DFT results

Formula, Functional, Result
CH₃CHO* on Si-terminated IrSi(011) (setting with b < a < c), rev-vdW-DF2, shortest adsorbate-to-substrate C–Ir bond distance 2.18 angstrom; shortest adsorbate-to-substrate C–Si bond distance 2.38 angstrom; shortest adsorbate-to-substrate O–Si bond distance 1.67 angstrom; longest C-H bond length in the adsorbate 1.11 angstrom; d(C–C) in the adsorbate 1.51 angstrom; d(C–O) in the adsorbate 1.45 angstrom
cyclo[CCCH2CHCCCH2CH] adsorbed on Ir(111), rev-vdW-DF2, shortest adsorbate-to-substrate C–Ir bond distance 2.00 angstrom; longest C-C bond length in the adsorbate 1.53 angstrom
CH₂CHCHCCCH₂ on Al/Ir-terminated IrAl(110), rev-vdW-DF2, shortest adsorbate-to-substrate C–Ir bond distance 2.08 angstrom; shortest adsorbate-to-substrate C–Al bond distance 2.27 angstrom; longest C-C bond length in the adsorbate 1.49 angstrom